Y8BTe4Se3 in R-3m, rhombohedral; HSE06; DOS near EF (about ±0.4 eV) 0.293 states/eV per atom
Nb2ZrCN2 in P-3m1, trigonal; optB88-vdW; DOS near EF (about ±0.2 eV) 0.404 states/eV per atom
Zr2O in P-3m1, trigonal; PBEsol; calculated energy band gap 0.00 eV
cubic antiperovskite SnBa3O, substitutional Br on the O site, 1 in 8; B3LYP; total spin moment per cell 3 μ_B; highest spin moment of any atom 0.029 μ_B
InAuNi2 in P4/mmm, tetragonal, neutral Ni vacancy, 32-atom cell; r2SCAN; average outward relaxation of the first-neighbor shell around the defect -0.010 angstrom; largest host-atom relaxation distance 0.086 angstrom
PtPd9Sn2 in P4/mmm, Si substituting for Sn, 1 in 8; PBEsol; DOS near EF (about ±0.4 eV) 0.920 states/eV per atom
TiZr2HfO8 in C2/m, monoclinic, neutral O vacancy (next to 1 Hf, 1 Ti and 1 Zr), 36-atom cell, from the pure elements; r2SCAN; formation energy E_f 6.65 eV
PbHg2BeS4 in P-42m, tetragonal; HSE06 (remark: doubtful: it includes the strain energy of another functional's geometry); formation energy -0.38 eV atom⁻¹